DFT results

crystal & system & theory & remark & k_L (300 K, defect conc. 1e17 cm⁻³) [W/(m K)] & lattice thermal conductivity (LTC) with 1 × 10^18 defects/cm^3 at T = 300 K [W/(m K)] & 300 K lattice thermal conductivity at a defect density of 1E19 cm-3 [W/(m K)] & lattice thermal conductivity at 300 K for a defect concentration of 1 × 10²⁰ cm⁻³ [W/(m K)] & κ_ph (T = 300 K, n_def = 1 × 10²¹ cm⁻³) [W/(m K)] \\
\hline
GaN & Al atom occupying a Ga lattice site (AlGa), neutral, averaged over directions & PBEsol (partly with r2SCAN force constants) + T-matrix and Boltzmann transport & the same calculation in r2SCAN missed its lab check & 224 & 223 & 212 & 164 & 88.5 \\